First-principles data

Task: estimate the HSE result for Dy3InC (Pm-3m).
Answer: Seebeck coefficient at zero doping and 300 K with 1/τ(E) ∝ DOS(E) 21 μV K⁻¹, Seebeck coefficient at zero doping and 600 K with 1/τ(E) ∝ DOS(E) 18 μV K⁻¹ and Seebeck coefficient at zero doping and 900 K with 1/τ(E) ∝ DOS(E) 5 μV K⁻¹

Task: estimate the HSE06 + spin-orbit coupling result for InGa2As3 (Cc).
Answer: Seebeck coefficient at zero doping and 600 K with 1/τ(E) ∝ DOS(E) -749 μV K⁻¹ and Seebeck coefficient at zero doping and 900 K with 1/τ(E) ∝ DOS(E) -488 μV K⁻¹

Q: What does HSE give for TmAgSi (#189)?
A: The Seebeck coefficient at zero doping and 300 K with 1/τ(E) ∝ DOS(E) is -21 μV K⁻¹, the Seebeck coefficient at zero doping and 600 K with 1/τ(E) ∝ DOS(E) is -30 μV K⁻¹ and the Seebeck coefficient at zero doping and 900 K with 1/τ(E) ∝ DOS(E) is -27 μV K⁻¹.

Q: What does r2SCAN + spin-orbit coupling give for BiCuO2 (#12) (remark: The undoped crystal's own electrons and holes change the coefficient by 10 μV/K or more up to 10¹⁹ per cm³ at 900 K, and the second set's often at heavier doping and lower temperature too. Those values, of which some even have their sign reversed, hang on the gap, and on giving electrons and holes the same relaxation time. r2SCAN usually makes a gap too narrow. HSE06 gives these bands a gap of 1.86 eV)?
A: The Seebeck coefficient at zero doping and 600 K with 1/τ(E) ∝ DOS(E) is -778 μV K⁻¹ and the Seebeck coefficient at zero doping and 900 K with 1/τ(E) ∝ DOS(E) is -508 μV K⁻¹.